crystal & symmetry & system & theory & remark & energy relative to the P-4m2 order with 100% unlike pairs [meV/atom] \\
\hline
Ti2Ru2CoCuAl2 & P-4m2 & P-4m2 order with 33% unlike pairs & BLYP & doubtful: it includes the strain energy of another functional's geometry & -27.39 \\